W$_4$NbZr (space group F$\bar{4}$3m, cubic), neutral Nb$_\text{W}$ defect, 24-atom cell by r2SCAN -> electronic DOS in a window of about ±0.4 eV centered on the Fermi energy 0.476 states/eV per atom